Computed values

DFT-HSE06 run on h-boron nitride (P63/mmc), Al-B pair (AlB–BN), at the measured lattice, charge +3, spin 1/2, about Cs symmetry, nucleus: N with 3 B at 1.43 to 1.49 Å, 3.17 Å from the atom with the most spin, mean of 2 alike finished: ¹⁴N principal hyperfine coupling constant (smallest in magnitude) = 0.06 MHz, principal component of A(¹⁴N) with the second-largest magnitude = -0.15 MHz, largest-magnitude principal component of the nitrogen-14 hyperfine interaction = 4.13 MHz, core spin-polarisation contribution to the ¹⁴N Fermi contact term = -1.30 MHz
PBEsol on rescaled r2SCAN geometries run on titanium disilicide (Fddd), substrate-free layer, 0.87 nm thick, parallel to the (111) plane, a<b<c axis convention, 14 atomic layers, both sides ending in Si with the cut 0.28 Å above the next Si layer, ordered layer of adsorbed Cl (4.4 atoms/nm²) on the top surface, evaluated at 300 K for current along [10-1] (remark: not checked against measurements; for the clean film: partly reconstructed from the ideal cut) finished: ballistic conductance normalized to the clean-film value in the same crystallographic direction = 0.886